{"formula": "LiOH·H2O", "sg": "C2/m, #12", "xc": "r2SCAN and r2SCAN+rVV10", "highest LO frequency of the IR-active modes [cm^-1]": 3736}
{"formula": "ZnNiTiO4", "sg": "Imma, #74", "xc": "r2SCAN+U and HSE06", "highest LO frequency of the IR-active modes [cm^-1]": 756}
{"formula": "La3PSe6", "sg": "Cmc21", "xc": "r2SCAN and r2SCAN+rVV10", "highest LO frequency of the IR-active modes [cm^-1]": 342}
{"formula": "Mn2V3O8", "sg": "C2/m, #12", "xc": "r2SCAN+U and HSE06", "highest LO frequency of the IR-active modes [cm^-1]": 817}
{"formula": "MnInBr3", "sg": "Pnma, #62", "xc": "r2SCAN+U+rVV10 and PBEsol+U", "highest LO frequency of the IR-active modes [cm^-1]": 213}
{"formula": "calcite-type FeBO3", "xc": "r2SCAN+U and HSE06", "highest LO frequency of the IR-active modes [cm^-1]": 1377}
{"formula": "Ca2CrVO6", "sg": "P21/c, #14", "xc": "r2SCAN+U and HSE06", "highest LO frequency of the IR-active modes [cm^-1]": 794}
{"formula": "BaLaCuS3", "sg": "Pnma, #62", "xc": "r2SCAN meta-GGA", "highest LO frequency of the IR-active modes [cm^-1]": 294}
{"formula": "HgCd2S3", "sg": "Cc, #9", "xc": "r2SCAN and r2SCAN+rVV10", "highest LO frequency of the IR-active modes [cm^-1]": 299}
{"formula": "LaSiTe3", "sg": "P21/c, #14", "xc": "r2SCAN and r2SCAN+rVV10", "highest LO frequency of the IR-active modes [cm^-1]": 386}
{"formula": "Au2SbS2", "sg": "C2/m, #12", "xc": "r2SCAN and r2SCAN+rVV10", "highest LO frequency of the IR-active modes [cm^-1]": 357}
{"formula": "CaTiF5", "sg": "C2/c, #15", "xc": "r2SCAN+U and HSE06", "highest LO frequency of the IR-active modes [cm^-1]": 709}
{"formula": "Sr3GaN3", "sg": "P63/m, #176", "xc": "r2SCAN meta-GGA", "highest LO frequency of the IR-active modes [cm^-1]": 615}
{"formula": "layered antiperovskite Li7O2Br3", "sg": "I4/mmm", "xc": "r2SCAN meta-GGA", "highest LO frequency of the IR-active modes [cm^-1]": 615}
{"formula": "Na3VOS3", "sg": "Cmc21, #36", "xc": "r2SCAN meta-GGA", "highest LO frequency of the IR-active modes [cm^-1]": 917}
{"formula": "ScCrN2", "sg": "R-3m, #166", "xc": "r2SCAN and HSE06", "highest LO frequency of the IR-active modes [cm^-1]": 718}
{"formula": "BaCu2SnS4", "sg": "P3121, #152", "xc": "r2SCAN meta-GGA", "highest LO frequency of the IR-active modes [cm^-1]": 365}
{"formula": "Rb2PdF6", "sg": "Fm-3m, #225", "xc": "r2SCAN meta-GGA", "highest LO frequency of the IR-active modes [cm^-1]": 628}
{"formula": "CoB4O7", "sg": "Cmcm, #63", "xc": "r2SCAN+U and HSE06", "highest LO frequency of the IR-active modes [cm^-1]": 1347}
{"formula": "BaMn2O(PO4)2", "sg": "C2, #5", "xc": "r2SCAN+U and HSE06", "highest LO frequency of the IR-active modes [cm^-1]": 1161}
{"formula": "Ba2SrHf2O7", "sg": "I4/mmm, #139", "xc": "r2SCAN meta-GGA", "highest LO frequency of the IR-active modes [cm^-1]": 771}
{"formula": "CsSbS6", "sg": "P21/c, #14", "xc": "r2SCAN and r2SCAN+rVV10", "highest LO frequency of the IR-active modes [cm^-1]": 487}
{"formula": "Nb3Cl8", "sg": "P-3m1, #164", "xc": "r2SCAN+rVV10 and HSE06", "highest LO frequency of the IR-active modes [cm^-1]": 401}
{"formula": "CIPS (CuInP2S6)", "sg": "Cc", "xc": "r2SCAN and r2SCAN+rVV10", "highest LO frequency of the IR-active modes [cm^-1]": 598}
{"formula": "CdAl4As4S", "sg": "R3m, #160", "xc": "r2SCAN meta-GGA", "highest LO frequency of the IR-active modes [cm^-1]": 473}
{"formula": "InOCl", "sg": "Pmmn", "xc": "r2SCAN and r2SCAN+rVV10", "highest LO frequency of the IR-active modes [cm^-1]": 610}
{"formula": "Sr2MnZrS5", "sg": "Cmc21, #36", "xc": "r2SCAN and PBEsol+U", "highest LO frequency of the IR-active modes [cm^-1]": 359}
{"formula": "Na2P2S6", "sg": "P21/m, #11", "xc": "r2SCAN meta-GGA", "highest LO frequency of the IR-active modes [cm^-1]": 693}
{"formula": "Ba3Sn2O7", "sg": "Cmmm, #65", "xc": "r2SCAN and r2SCAN+rVV10", "highest LO frequency of the IR-active modes [cm^-1]": 768}
{"formula": "Au2(SeO3)2(SeO4)", "sg": "Cmc21, #36", "xc": "r2SCAN and r2SCAN+rVV10", "highest LO frequency of the IR-active modes [cm^-1]": 968}
{"formula": "Ag2Hf(PO4)2", "sg": "P-3", "xc": "r2SCAN meta-GGA", "highest LO frequency of the IR-active modes [cm^-1]": 1219}
{"formula": "BaRhSbO6", "sg": "P312", "xc": "r2SCAN and HSE06", "highest LO frequency of the IR-active modes [cm^-1]": 680}